With r2SCAN with HSE06 band edges + a hydrogenic model with r2SCAN's band mass, we obtain for the P interstitial (P(i)) in wurtzite InN [P63mc] (with Δμ_P = -1.29 eV relative to the elemental phase) (remark: an unsure finite-size correction; a lower state may be missing; not checked against measurements) a defect formation energy of the +4 charge state for EF at the valence band edge of -0.10 eV, a defect formation energy of the +3 charge state for EF at the valence band edge of 0.49 eV, a defect formation energy of the +2 charge state for EF at the valence band edge of 1.12 eV, a defect formation energy of the +1 charge state for EF at the valence band edge of 1.77 eV and a defect formation energy of the 0 charge state for EF at the valence band edge of 2.45 eV.
Calculations on a Ge dopant on a Zn site (GeZn) in ZnTe [F-43m] (optimal growth conditions for doping, Ge at 0 eV and Zn at -0.93 eV on a chemical-potential scale where the pure elements are 0) with r2SCAN+rVV10 with HSE06 band edges (remark: not checked against measurements) yield a defect formation energy of the +2 charge state for EF at the valence band edge of -0.08 eV, a defect formation energy of the +1 charge state for EF at the valence band edge of 0.33 eV, a defect formation energy of the 0 charge state for EF at the valence band edge of 1.19 eV, a defect formation energy of the -1 charge state for EF at the valence band edge of 3.53 eV, a defect formation energy of the -2 charge state for EF at the valence band edge of 5.70 eV and an E_form (EF at midgap) of 1.19 eV.
With r2SCAN with HSE06 band edges, we obtain for a Sb dopant on a Si site (SbSi) in zinc-blende Ge0.5Si0.5 (optimal growth conditions for doping, Sb at 0 eV and Si at 0 eV on a chemical-potential scale where the pure elements are 0) (remark: not checked against measurements) a defect formation energy of the +1 charge state for EF at the valence band edge of 0.17 eV and an E_form (EF at midgap) of 0.71 eV.
Calculations on a Si dopant on an O site (SiO) in ordered Hf0.5Zr0.5O2 [Cmmm] (occupying the 4g lattice site, which has 1 hafnium and 2 zirconium nearest neighbours at 2.10 Å on average, grown to best favour this defect, with silicon and oxygen chemical potentials of -0.02 eV and -4.64 eV measured from their elemental values) with r2SCAN with HSE06 band edges (remark: the host itself is unstable; the chemical potentials are unsure; not checked against measurements) yield a defect formation energy of the -2 charge state for EF at the valence band edge of 13.74 eV, a defect formation energy of the -3 charge state for EF at the valence band edge of 18.29 eV and a defect formation energy of the -4 charge state for EF at the valence band edge of 23.02 eV.